DFT results

With DFT-PBEsol, we obtain for the (100) surface of FePtCu [Imm2] (slab thickness = 5.4 Å) a net spin moment of 1.11 μB/atom.
With DFT-HSE06, we obtain for a (110)-oriented slab of LaYAgCu (thickness ≈ 8 Å, Zn substituted for the outermost Ag) an electronic density of states near the Fermi level (within about 0.2 eV) of 0.713 states/eV per atom.
With DFT-r2SCAN, we obtain for the neutral point defect V_W in NbW2MoB4 [Amm2] (24-atom supercell) a mean outward relaxation of the nearest neighbours around the defect of -0.028 Å and a maximum change in position of a host atom of 0.078 Å.
With r2SCAN+rVV10, we obtain for the point defect Co_In in CuAu-type CuInS2 (1 out of 8) an energy of substitution of 0.86 eV.
Calculations on Ru2Co [P-3m1] with HISS yield a computed electronic band gap of 0.00 eV.
With SCAN+rVV10, we obtain for a neutral S-on-Sn antisite in SrSnS2F [P4/nmm] (40-atom cell) an electronic density of states near the Fermi level (within about 0.4 eV) of 0.213 states/eV per atom.
With HSEsol, we obtain for the (110) surface of Sc3BiTe2 [I4/mmm] (slab thickness = 8.8 Å) a vacuum work function of 3.30 eV.
With DFT-HSE06, we obtain for the (11-20) surface of AlB3As4 [R3m] (slab thickness = 8.7 Å) (remark: doubtful: this k-mesh is coarse for a metal) an E_vac − E_CBM of 4.40 eV.
Calculations on a (001)-oriented slab of Nb2W (thickness ≈ 10 Å, Si substituted for the outermost Nb) with DFT (LDA) yield a vacuum work function of 4.74 eV.
Calculations on the neutral point defect V_Se in Sb2SeTe2 [P21/m] (40-atom cell, μ_i = μ_i(pure element)) with optB86b-vdW (remark: doubtful: it includes the strain energy of another functional's geometry) yield a defect formation enthalpy ΔH_f of 1.48 eV.
Calculations on CdHg2SSe2 [Cmc21] with DFT-PBEsol yield a formation enthalpy of -0.32 eV/atom.
With DFT-r2SCAN, we obtain for a 2D form of Hf2S3Te [C2/m] (3L) (remark: doubtful) an E_vac − E_CBM of 5.05 eV.